We ran r²SCAN+rVV10 on the (001) NbMn4P2 surface (No. 136) (9.0 Å film) and found that its density of states within about 0.4 eV of the Fermi energy is 0.987 states/eV per atom.
When Zr4NbC5 (No. 166) is calculated with hybrid DFT (HSE06), the density of states within about 0.4 eV of the Fermi energy is 0.179 states/eV per atom.